First-principles data

Calculations on KAs$_{4}$O$_{6}$I (space group P6/mmm, hexagonal) (+1.5% biaxial strain parallel to (0001), zero out-of-plane strain) with SCAN yield a hole effective mass (harmonic mean over directions) of 1.188 m_0.